DFT results

When H solute at the Σ13(510)[001] symmetric tilt grain boundary of fcc Cu (solute coverage 1.02 atoms/nm²) is calculated with RPBE (remark: the same calculation in r2SCAN missed its lab check), the E_seg at the most stable site (reference: most stable site in bulk Cu, negative = bound) is -0.23 eV.